{"compound": "magnesium cadmium zinc oxide (MgCdZn2O4)", "space_group": "No. 156", "system": "+0.75% biaxial strain in the (11-20) plane", "method": "DFT-PBE", "strain energy per atom [meV/atom]": 0.545, "mean in-plane stress (negative in compression) [GPa]": 1.286}
{"compound": "zirconium tungsten nitride (ZrWN2)", "space_group": "No. 174", "system": "-1% biaxial strain in the (0001) plane", "method": "PET-OMat-S (machine-learned potential)", "strain energy per atom [meV/atom]": 4.252, "mean in-plane stress (negative in compression) [GPa]": -5.815}
{"compound": "Co-Ni compound CoNi3", "space_group": "No. 65", "system": "-1% biaxial strain in the (001) plane", "method": "MACE-MPA-0 (machine-learned potential)", "strain energy per atom [meV/atom]": 2.973, "mean in-plane stress (negative in compression) [GPa]": -4.410}
{"compound": "ScAlO3 (scandium aluminate)", "space_group": "No. 155", "system": "+1% biaxial strain in the (0001) plane", "method": "PET-OMAD-S+D3(BJ) (machine-learned potential)", "strain energy per atom [meV/atom]": 2.494, "mean in-plane stress (negative in compression) [GPa]": 4.229}
{"compound": "ordered Ge0.3Si0.7", "space_group": "No. 8", "system": "-2.4% uniaxial strain along [010]", "method": "GFN1-xTB (tight binding)", "strain energy per atom [meV/atom]": 4.989, "uniaxial stress (tension positive) [GPa]": -2.968}
{"compound": "AgNbO3 (silver niobium oxide)", "space_group": "No. 63", "system": "-1% uniaxial strain along [001]", "method": "PET-OMAD-S (machine-learned potential)", "strain energy per atom [meV/atom]": 1.096, "uniaxial stress (tension positive) [GPa]": -3.002}
{"compound": "2H-silicon carbide", "system": "-0.75% uniaxial strain along [11-20]", "method": "PET-OMat-S (machine-learned potential)", "strain energy per atom [meV/atom]": 0.900, "uniaxial stress (tension positive) [GPa]": -3.618}
{"compound": "w-boron nitride", "system": "-0.75% biaxial strain in the (0001) plane", "method": "PET-OMat-S (machine-learned potential)", "strain energy per atom [meV/atom]": 2.443, "mean in-plane stress (negative in compression) [GPa]": -8.563}
{"compound": "HgMg3S2Se2", "space_group": "No. 156", "system": "-1% biaxial strain in the (11-20) plane", "method": "DFT-PBEsol", "strain energy per atom [meV/atom]": 1.129, "mean in-plane stress (negative in compression) [GPa]": -0.686}
{"compound": "Ba2ZnTeO6", "space_group": "Fm-3m", "system": "-2% biaxial strain in the (001) plane", "method": "DFT-PBE", "strain energy per atom [meV/atom]": 4.748, "mean in-plane stress (negative in compression) [GPa]": -2.879}
{"compound": "A15 Nb3Al", "space_group": "Pm-3n", "system": "-2% biaxial strain in the (001) plane", "method": "CHGNet 0.3.0 (machine-learned potential)", "strain energy per atom [meV/atom]": 13.58, "mean in-plane stress (negative in compression) [GPa]": -6.256}
{"compound": "NbSSe", "system": "two-dimensional crystal, +0.5% biaxial strain in its plane", "method": "PET-OMAD-S (machine-learned potential)", "strain energy per atom [meV/atom]": 0.533, "mean in-plane 2D stress (positive = tensile) [N/m]": 0.519}